LAK on r2SCAN geometries gives an In atom (bonded to 5 O; 2.82 Å from the defect) at interstitial H (charge -1; as H on metal; nearest metals Zn at 1.8 Å, In at 1.9 Å, Zn at 2.7 Å, Ga at 2.7 Å and In at 2.8 Å) in amorphous InGaZnO4 of low density (5.24 g/cm³) (remark: such values missed their lab check, which had only other elements; a learned potential made the glass; usually not the lowest form at this charge; includes a lasting rearrangement of the glass) a C_Q(¹¹⁵In) of 289 MHz.